Task: estimate the PBEsol ΔSCF on r2SCAN+rVV10 geometries result for a C atom (bonded to 3 H and C; one of 6 alike) of gaseous triisopropoxooxovanadium (VO(OiPr)3) (one molecule in free space) (remark: its lab check passed, but lacked some of these elements).
Answer: C 1s CEBE (vs. vacuum, calibrated to one measured line) 290.33 eV and C 1s chemical shift referenced to the carbon atom bonded to 4 H in the free CH4 molecule -0.51 eV

Q: What does HSE06 give for B on Si's site next to C on O's site in α-quartz SiO2 [P3221] (charge -1, spin 1, about C1 symmetry, nucleus: O with 2 Si at 1.60 to 1.63 Å, 2.78 Å from the atom with the most spin)?
A: The net p-electron spin within the atom's projector augmented-wave sphere is 0.019 electrons.

Task: estimate the r2SCAN + Landauer transport result for the asymmetric 33.6° grain boundary (-2 -13 5)/(-3 -3 2) (Σ33) in fcc Rh (remark: this method missed its lab check).
Answer: specific resistance 0.474 fΩ m², average electron reflection coefficient, incident from the (-2 -13 5) grain 53.5 %, average electron reflection coefficient, incident from the (-3 -3 2) grain 50.6 % and Landauer–Büttiker conductance per unit area 1.099 ×10¹⁵ S/m²

Q: What does B2GP-PLYP-D3(BJ)//ωB97X-D3(BJ) give for the gas-phase dissociative ionization e⁻ + SnF4(PMe3) → SnF3(PMe3)⁺ (as loosely held pieces) + F + 2 e⁻ (remark: not checked against measurements)?
A: The thermochemical threshold at 0 K is 9.74 eV.

Task: estimate the ωB97M-V//ωB97X-D3(BJ) result for gaseous C5H4N (SMILES [c]1ccncc1) (remark: not checked against measurements).
Answer: adiabatic IP 8.40 eV

Q: What does B3LYP-D4/C-PCM give for the Si-H oxidation step for SiGe in aqueous PAA (peracetic acid) modeled with the SiH(GeH3)2-H cluster (oxidation by a one-step mechanism, 1 mol dm⁻³ etchant, 3 explicit water molecules added) (remark: this method missed its lab check; B3LYP-D4 and ωB97M-V disagree, so the saddle may be misplaced)?
A: The ΔG(lower → upper point) at T = 25 °C using the barrier-determining pair from ωB97M-V is 103.0 kJ mol⁻¹.

Task: estimate the PBEsol + transition-state theory with r2SCAN vibrations result for TiSi2 [Cmcm] (0.2 atomic percent excess titanium) (remark: the same calculation in r2SCAN missed its lab check on diffusion in compounds; leaves out a mechanism that could be faster; a lower path may exist).
Answer: activation energy for net-transport (non-tracer) diffusion of whole formula units along the b axis at 300 °C 6.03 eV, common logarithm of the b-axis net-transport diffusivity (not the tracer value) of whole formula units in cm²/s at 100 °C -77.4, common logarithm of the b-axis net-transport diffusivity (not the tracer value) of whole formula units in cm²/s at 300 °C -49.0 and common logarithm of the b-axis net-transport diffusivity (not the tracer value) of whole formula units in cm²/s at 400 °C -41.1

Task: estimate the r2SCAN+rVV10 with PBEsol's Born charges and ε∞ result for perovskite SrTiO3 with 1 Zr for Ti in 8 formula units (stress-free, space group R3, pseudocubic axes a ≤ b ≤ c, single domain at 0 K and fixed strain) (remark: this method missed its lab check; the cell is polar, so this may be a frozen ferroelectric's response; omits the quantum motion that keeps real SrTiO3 non-polar).
Answer: mean zero-frequency dielectric permittivity ε(0) 98.2, εs along a 98.2, total (electronic + ionic) dielectric constant along b 98.2 and total (ionic + electronic) dielectric constant in the c direction 98.2

Task: estimate the LAK on r2SCAN geometries result for an O atom (bonded to 1 In and 3 Zn; 2.84 Å from the defect) at interstitial H (charge -1; as a hydroxyl; nearest metals Zn at 2.3 Å, Zn at 2.3 Å, Zn at 2.5 Å, In at 2.6 Å and Ga at 2.7 Å) in amorphous In-Ga-Zn oxide (In:Ga:Zn = 5:1:6) (remark: such values missed their lab check; a learned potential made the glass; it may ionize in a larger cell; metals trap two of the electrons, and in HSE06 such forms are almost never as stable as charge +1; includes a lasting rearrangement of the glass; the sign means little, as η is near 1).
Answer: C_Q (e²qQ/h) of ¹⁷O 1.82 MHz

Task: estimate the ωB97M-V//r2SCAN+rVV10 result for an inhibitor layer of benzotriazole (bound by benzotriazole + OH* → C6H4N3* + H2O) on amorphous Al2O3 with 7.2 OH per nm² (1.11 nm² cell) (remark: r2SCAN+rVV10 missed its lab check on layers' densities and losses; one patch of a glass that a learned potential made; the slab has a lower form).
Answer: saturated surface coverage, with filling stopped when sites run out or the energy gain per further molecule is more than 0.8 eV below that of the first 3.6 molecules per nm²

Q: What does RPBE give for Si at the coincidence interface of Rh(111) with Si-terminated 3C-SiC(111) (one solute atom per 0.75 nm², matched at 4:3 surface cells, rotated by 30°, SiC strained by 0.7% and 0.7%) (remark: the same calculation in r2SCAN missed its lab check; an idealized interface, with no sites tried inside the SiC; the conductor would break within itself first)?
A: The Rice-Wang change in cleavage work per impurity atom (negative when embrittling), impurity left on the Rh side of the cleaved interface is -0.42 eV.

Task: estimate the B3LYP-D4/C-PCM result for the transition state in the aqueous oxidation of the Si-Si bond of Si(SiH3)2(OH)-SiH3 (a cluster model of silicon) by Cl2 (3 further explicit waters, etchant at 1 mol/L, one-step oxidation; at this point: 2 Si-Cl bonds form, Si-Si breaks and Cl-Cl breaks).
Answer: Si–Si(leaving group) distance 2.514 Å, imaginary frequency magnitude 154 cm^-1, forming Si–Cl bond distance 2.790 Å and angle between the incoming and leaving groups at the reaction center 63 °

Task: estimate the PBEsol + Boltzmann transport with a constant relaxation time result for ScPtSi [Pnma] (structure optimized with r2SCAN, axes chosen so that c > a > b) (remark: the same calculation in r2SCAN missed its lab check on Hall coefficients for a constant mean free path; so anisotropic that a polycrystal's value can lie far from the mean).
Answer: ordinary Hall effect (OHE) coefficient in a weak a-axis magnetic field at 295 K (negative for electrons) 5.44 ×10⁻¹⁰ m³/C, ordinary low-field Hall coefficient RH for B ∥ b at 295 K (negative for electrons) 0.847 ×10⁻¹⁰ m³/C, low-field ordinary RH (295 K, H ∥ c) 2.36 ×10⁻¹⁰ m³/C and ordinary Hall coefficient R0 in the weak-field limit at 295 K, averaged over directions (negative for electron-like carriers) 2.88 ×10⁻¹⁰ m³/C

Q: What does r2SCAN+rVV10//rev-vdW-DF2 give for the reaction Zr(CH3NCH2)(N(CH3)2)2(Cp)* → Zr(N(CH3)2)2(Cp)* + CH3NCH2* on Si-terminated ZrSi2(021) (axes c < a < b) (remark: this method puts whole depositions too far uphill)?
A: The surface reaction energy ΔE, each adsorbate in its own cell is -0.60 eV.

Task: estimate the harmonic transition-state theory on rev-vdW-DF2 result for the Langmuir–Hinshelwood reaction between Al(N(CH3)2)3* and CoCl2* yielding Al(N(CH3)2)3Cl* and CoCl* on the Al/Co-terminated CoAl(110) slab (remark: this method missed its lab check on barriers; the program warned about an electronic state; the barrier may be far too high, as the path may not begin at the reactant's lowest pose).
Answer: base-10 logarithm of the per-site reverse rate constant in s⁻¹ at 300 °C and unit coverages 2.5

Task: estimate the r2SCAN-D4//PBE0-D3(BJ) result for the gas-phase reaction Ta3F15 → 3 TaF5 (remark: not checked against measurements).
Answer: 298 K dissociation enthalpy 198.0 kJ mol⁻¹

Q: What does rev-vdW-DF2//r2SCAN+rVV10 give for MoO2Cl2 adsorbed on a full inhibitor layer of butanethiol (bound by BuSH + OH* → C4H9S* + H2O; 2.7 per nm²), less one molecule per cell, on amorphous TiO2 with 4.1×10¹⁴ OH/cm² (1.46 nm² supercell) (remark: not checked against measurements; includes a rearrangement of the surface; one patch of a glass that a learned potential made)?
A: The molecular adsorption energy (negative if bound) is -1.26 eV.

Task: estimate the HSE06//r2SCAN+rVV10 result for hydroxylated bixbyite Y2O3(111), with 3.1 bridging OH per nm², after adsorbing 4.1 HF per nm² (1.94 nm² cell).
Answer: valence band maximum of the slab's upper half relative to vacuum -6.24 eV and conduction band edge of the slab's upper half on the absolute (vacuum) scale -1.13 eV

Task: estimate the r2SCAN result for B3-type Al0.67Sc0.33N:Ge with cation-site occupancies of 6.25% Ge and 2.08% compensating vacancies (fully relaxed, single Al28Sc16Ge3N48 SQS) (remark: not checked against measurements).
Answer: relative energy (wurtzite phase = 0) 99.8 meV per formula unit

Task: estimate the ωB97M-V//ωB97X-D3(BJ) result for the gas-phase dissociative electron attachment e⁻ + InMeEt → InMe⁻ + C2H5 (remark: not checked against measurements).
Answer: thermochemical threshold at 0 K 0.79 eV

Q: What does PBEsol ΔSCF on HSE06 geometries give for an Al atom (bonded to 4 N at 1.90 to 1.91 Å; 3.4 Å from the defect's centre; 1.0 Å into the Al0.25Ga0.75N from the interface at the N face (000-1) of GaN) at interstitial H (charge +1; 0.2 Å into the GaN from the interface at the N face (000-1) of GaN) in a stack of Al0.25Ga0.75N/GaN(0001) with the Al0.25Ga0.75N coherently strained to the substrate (remark: atoms' shifts narrowly missed their lab check; one small model of the interface; the alloy is an ordered stand-in; the frozen core made Al's shifts 12% off in test molecules)?
A: The EB(Al 2p) − ⟨EB⟩(Al 2p inside defect-free Al0.25Ga0.75N) is 0.34 eV, the initial-state term of the Al 2p XPS chemical shift, measured from the mean peak position within the Al0.25Ga0.75N layer of the defect-free model is 0.34 eV and the total Al 2p BE shift minus its initial-state part (ref. mean line inside defect-free Al0.25Ga0.75N) is 0.00 eV.

Q: What does HSE06 + transition-state theory with r2SCAN prefactors give for interstitial hydrogen in amorphous indium gallium zinc oxide (In:Ga:Zn = 4:1:1) (S5 (174-atom structural model)) (remark: a learned potential made the glass; the activation energy is too high, to judge by measurements)?
A: The Ea of defect diffusion in charge state +1, 100–400 °C is 1.29 eV and the lg(D0 / cm² s⁻¹), charge state +1, Arrhenius fit over 100–400 °C is -2.2.

Task: estimate the r2SCAN with semicore states result for a Zn atom (bonded to 5 O at 1.97 to 2.50 Å) in amorphous In-Ga-Zn oxide (In:Ga:Zn = 4:2:3) (defect-free, quenched sample 6) (remark: such values missed their lab check; a learned potential made the glass).
Answer: electric quadrupole interaction constant C_Q(⁶⁷Zn) 32.9 MHz

Task: estimate the r2SCAN+rVV10 result for a free-standing (001) slab of polar orthorhombic (Pca21) HfO2 with 2 cation layers (polar along c, 2 O removed from each face per 26 Å² cell and 2 F added per O removed, polarity labels refer to the as-cut slab) (remark: not checked against measurements; the film left that phase as it relaxed, and what it became depends on the search).
Answer: half the slab's total excess 2D stress along the 5.01 Å lattice vector (tensile positive) -0.49 N/m, excess stress per surface transverse to the 5.01 Å cell edge (positive values tensile) -1.60 N/m and magnitude of the excess shear force per unit length per face along the 5.01 Å cell edge 0.01 N/m